First-principles data

With PBEsol ΔSCF on r2SCAN+rVV10 geometries, we obtain for a C atom (bonded to 2 O and C) of intact adsorbed acetic acid on hydroxylated monoclinic HfO2(-111), with 2.3 terminal OH, 2.3 bridging OH and 2.3 H2O per nm² (coverage 0.76 per nm²) (remark: not checked against measurements; at best metastable, as a reacted form is lower; less sure, as electrons probably drifted into a level that the hole pulls down) a C 1s binding energy minus that of C bonded to 2 O and C in gaseous AcOH of -1.20 eV.